[DFT-PBEsol] amorphous SiO₂ slab bearing 4.1 OH per square nanometer of surface, band of the Si-O stretch of OH bonded to Si (the 2nd highest in wavenumber of 3 such; 2 modes per cell) at the reacting site before the step O-H* + O-SiMe2(NMe2)* → (O)2SiMe2* + HNMe2 (earlier: SiMe2(NMe2)2 binds at O-H and loses NMe2 as HNMe2), in-plane cell area of 1.5 nm² (remark: not checked against measurements; one small patch, and a learned potential made the glass): I_IR per cell (E ⊥ surface) = 120 km/mol